Calculated properties

Compound & Symmetry & Method & Result \\
\hline
Li2PtGa & F-43m & r²SCAN & bare conduction-electron plasma energy Ep 7.56 eV; LSPR quality factor −ε′/ε″ (λ = 633 nm) 2.7; solar absorptivity of the opaque material 21 %; T_lum (film thickness 10 nm) 45 %; interband ε2 averaged over 800–2500 nm 24 \\
V5B2P & I4/mcm & r²SCAN & bare conduction-electron plasma energy Ep 2.86 eV; lowest unscreened intraband plasma energy over electric-field directions 2.78 eV; lowest plasmon excitation energy 22.59 eV; solar absorptivity of the opaque material 42 %; T_lum (film thickness 10 nm) 20 %; width of the hyperbolic region 0.00 eV \\
Zr6Zn5In & Immm & r²SCAN & bare conduction-electron plasma energy Ep 2.50 eV; lowest unscreened intraband plasma energy over electric-field directions 2.09 eV; lowest plasmon excitation energy 14.86 eV; solar absorptivity of the opaque material 45 %; T_lum (film thickness 10 nm) 19 %; width of the hyperbolic region 0.00 eV \\
MgGa6 & P4/mmm & r²SCAN & bare conduction-electron plasma energy Ep 8.91 eV; lowest plasmon excitation energy 13.68 eV; LSPR quality factor −ε′/ε″ (λ = 633 nm) 1.2; solar absorptivity of the opaque material 16 %; T_lum (film thickness 10 nm) 8 %; width of the hyperbolic region 0.00 eV \\
Nb4Ir5Zn & P4/mmm & r²SCAN & bare conduction-electron plasma energy Ep 6.72 eV; lowest unscreened intraband plasma energy over electric-field directions 5.49 eV; lowest plasmon excitation energy 13.33 eV; solar absorptivity of the opaque material 37 %; T_lum (film thickness 10 nm) 14 %; width of the hyperbolic region 0.00 eV \\
HfGe & Cmcm & r²SCAN & bare conduction-electron plasma energy Ep 3.78 eV; lowest unscreened intraband plasma energy over electric-field directions 3.40 eV; lowest plasmon excitation energy 18.75 eV; solar absorptivity of the opaque material 45 %; T_lum (film thickness 10 nm) 23 %; width of the hyperbolic region 0.00 eV \\
Y3InC3 & Pmma & r²SCAN & bare conduction-electron plasma energy Ep 3.43 eV; lowest unscreened intraband plasma energy over electric-field directions 2.25 eV; lowest plasmon excitation energy 14.28 eV; solar absorptivity of the opaque material 55 %; T_lum (film thickness 10 nm) 42 %; width of the hyperbolic region 0.00 eV \\
La3SnSb2 & Immm & r²SCAN+rVV10 & bare conduction-electron plasma energy Ep 3.06 eV; lowest unscreened intraband plasma energy over electric-field directions 2.47 eV; lowest plasmon excitation energy 13.47 eV; solar absorptivity of the opaque material 60 %; T_lum (film thickness 10 nm) 45 %; width of the hyperbolic region 0.00 eV \\
Ru2Ir & C2/m & r²SCAN & bare conduction-electron plasma energy Ep 8.06 eV; lowest unscreened intraband plasma energy over electric-field directions 7.34 eV; lowest plasmon excitation energy 9.90 eV; solar absorptivity of the opaque material 28 %; T_lum (film thickness 10 nm) 6 %; width of the hyperbolic region 0.00 eV \\
Ag5ZnSb & P4/mmm & r²SCAN & bare conduction-electron plasma energy Ep 6.97 eV; lowest unscreened intraband plasma energy over electric-field directions 6.84 eV; lowest plasmon excitation energy 8.51 eV; LSPR quality factor −ε′/ε″ (λ = 633 nm) 1.8; solar absorptivity of the opaque material 21 %; T_lum (film thickness 10 nm) 36 % \\
Sr2Zn3SnGe4 & P-4m2 & r²SCAN & bare conduction-electron plasma energy Ep 5.48 eV; lowest unscreened intraband plasma energy over electric-field directions 0.66 eV; lowest plasmon excitation energy 13.16 eV; solar absorptivity of the opaque material 40 %; T_lum (film thickness 10 nm) 20 %; width of the hyperbolic region 0.70 eV \\
VWSi4 & C2/m & r²SCAN & bare conduction-electron plasma energy Ep 3.87 eV; lowest unscreened intraband plasma energy over electric-field directions 3.01 eV; lowest plasmon excitation energy 21.58 eV; solar absorptivity of the opaque material 55 %; T_lum (film thickness 10 nm) 25 %; width of the hyperbolic region 0.00 eV \\
Ta5Nb2W & Pbam & r²SCAN & bare conduction-electron plasma energy Ep 3.84 eV; lowest unscreened intraband plasma energy over electric-field directions 3.66 eV; lowest plasmon excitation energy 21.90 eV; LSPR quality factor −ε′/ε″ (λ = 633 nm) 0.27; solar absorptivity of the opaque material 35 %; T_lum (film thickness 10 nm) 20 % \\
Ni2AuIn & P4/mmm & r²SCAN & bare conduction-electron plasma energy Ep 3.61 eV; lowest unscreened intraband plasma energy over electric-field directions 3.24 eV; LSPR quality factor −ε′/ε″ (λ = 633 nm) 0.25; solar absorptivity of the opaque material 38 %; T_lum (film thickness 10 nm) 28 %; width of the hyperbolic region 0.00 eV \\
Pt3Cu2Zn4 & C2/m & r²SCAN & bare conduction-electron plasma energy Ep 6.55 eV; lowest unscreened intraband plasma energy over electric-field directions 5.72 eV; lowest plasmon excitation energy 14.92 eV; LSPR quality factor −ε′/ε″ (λ = 633 nm) 0.84; solar absorptivity of the opaque material 29 %; T_lum (film thickness 10 nm) 32 % \\
NaGa4 & I4/mmm & r²SCAN & bare conduction-electron plasma energy Ep 5.62 eV; lowest unscreened intraband plasma energy over electric-field directions 2.89 eV; lowest plasmon excitation energy 13.31 eV; solar absorptivity of the opaque material 38 %; T_lum (film thickness 10 nm) 18 %; width of the hyperbolic region 0.08 eV \\
Th2Pd2In & P4/mbm & r²SCAN & bare conduction-electron plasma energy Ep 3.57 eV; lowest unscreened intraband plasma energy over electric-field directions 3.20 eV; lowest plasmon excitation energy 12.97 eV; LSPR quality factor −ε′/ε″ (λ = 633 nm) 0.09; solar absorptivity of the opaque material 41 %; T_lum (film thickness 10 nm) 26 % \\
Y2AgGe & Amm2 & r²SCAN & bare conduction-electron plasma energy Ep 2.59 eV; lowest unscreened intraband plasma energy over electric-field directions 1.86 eV; lowest plasmon excitation energy 13.30 eV; solar absorptivity of the opaque material 51 %; T_lum (film thickness 10 nm) 32 %; width of the hyperbolic region 0.00 eV \\
BaPd2Bi2 & P4/nmm & r²SCAN+rVV10 & bare conduction-electron plasma energy Ep 3.98 eV; lowest unscreened intraband plasma energy over electric-field directions 1.79 eV; lowest plasmon excitation energy 10.64 eV; LSPR quality factor −ε′/ε″ (λ = 633 nm) 0.68; solar absorptivity of the opaque material 43 %; T_lum (film thickness 10 nm) 56 % \\
RuRhIn2 & Fm-3m & r²SCAN & bare conduction-electron plasma energy Ep 5.38 eV; lowest plasmon excitation energy 12.63 eV; solar absorptivity of the opaque material 46 %; T_lum (film thickness 10 nm) 32 %; interband ε2 averaged over 800–2500 nm 14 \\
RhPtGe2 & Pmn21 & r²SCAN & bare conduction-electron plasma energy Ep 3.83 eV; lowest unscreened intraband plasma energy over electric-field directions 2.72 eV; lowest plasmon excitation energy 19.30 eV; solar absorptivity of the opaque material 50 %; T_lum (film thickness 10 nm) 20 %; width of the hyperbolic region 0.13 eV \\
Sr2Ag4Ga3Ge & P-4m2 & r²SCAN & bare conduction-electron plasma energy Ep 4.88 eV; lowest unscreened intraband plasma energy over electric-field directions 2.64 eV; lowest plasmon excitation energy 11.47 eV; LSPR quality factor −ε′/ε″ (λ = 633 nm) 1.1; solar absorptivity of the opaque material 28 %; T_lum (film thickness 10 nm) 35 % \\
Ni3Si2 & Fdd2 & r²SCAN & bare conduction-electron plasma energy Ep 3.25 eV; lowest unscreened intraband plasma energy over electric-field directions 2.74 eV; lowest plasmon excitation energy 20.93 eV; solar absorptivity of the opaque material 44 %; T_lum (film thickness 10 nm) 24 %; width of the hyperbolic region 0.00 eV \\
Au5Si & P1 & r²SCAN & bare conduction-electron plasma energy Ep 4.63 eV; lowest unscreened intraband plasma energy over electric-field directions 4.01 eV; LSPR quality factor −ε′/ε″ (λ = 633 nm) 0.38; solar absorptivity of the opaque material 36 %; T_lum (film thickness 10 nm) 22 %; width of the hyperbolic region 0.00 eV \\
Np2AsN2 & P-3m1 & r²SCAN & bare conduction-electron plasma energy Ep 1.75 eV; lowest plasmon excitation energy 17.25 eV; solar absorptivity of the opaque material 58 %; T_lum (film thickness 10 nm) 26 %; interband ε2 averaged over 800–2500 nm 13 \\
Sr2ZnIn & P4/mmm & r²SCAN & bare conduction-electron plasma energy Ep 4.70 eV; lowest unscreened intraband plasma energy over electric-field directions 3.73 eV; lowest plasmon excitation energy 10.09 eV; LSPR quality factor −ε′/ε″ (λ = 633 nm) 0.49; solar absorptivity of the opaque material 34 %; T_lum (film thickness 10 nm) 34 % \\
YNi3Al9 & R32 & r²SCAN & bare conduction-electron plasma energy Ep 3.39 eV; lowest unscreened intraband plasma energy over electric-field directions 3.19 eV; lowest plasmon excitation energy 16.19 eV; solar absorptivity of the opaque material 48 %; T_lum (film thickness 10 nm) 18 %; width of the hyperbolic region 0.00 eV \\
LaEuH5 & I41md & r²SCAN & bare conduction-electron plasma energy Ep 1.08 eV; lowest unscreened intraband plasma energy over electric-field directions 0.99 eV; lowest plasmon excitation energy 13.68 eV; solar absorptivity of the opaque material 81 %; T_lum (film thickness 10 nm) 80 %; width of the hyperbolic region 0.00 eV \\
YNi6As4 & P-6m2 & r²SCAN & bare conduction-electron plasma energy Ep 3.38 eV; lowest unscreened intraband plasma energy over electric-field directions 2.98 eV; lowest plasmon excitation energy 19.33 eV; solar absorptivity of the opaque material 46 %; T_lum (film thickness 10 nm) 31 %; width of the hyperbolic region 0.00 eV \\
ScPt3Al2 & P63/mmc & r²SCAN & bare conduction-electron plasma energy Ep 4.35 eV; lowest unscreened intraband plasma energy over electric-field directions 3.31 eV; lowest plasmon excitation energy 17.40 eV; solar absorptivity of the opaque material 45 %; T_lum (film thickness 10 nm) 35 %; width of the hyperbolic region 0.00 eV \\
Ti4Fe5Al & P4/mmm & r²SCAN & bare conduction-electron plasma energy Ep 3.58 eV; lowest unscreened intraband plasma energy over electric-field directions 2.27 eV; lowest plasmon excitation energy 16.82 eV; solar absorptivity of the opaque material 45 %; T_lum (film thickness 10 nm) 12 %; width of the hyperbolic region 0.00 eV \\
Zr4Ga3 & P6/mmm & r²SCAN & bare conduction-electron plasma energy Ep 4.09 eV; lowest unscreened intraband plasma energy over electric-field directions 3.29 eV; lowest plasmon excitation energy 16.23 eV; solar absorptivity of the opaque material 41 %; T_lum (film thickness 10 nm) 19 %; width of the hyperbolic region 0.00 eV \\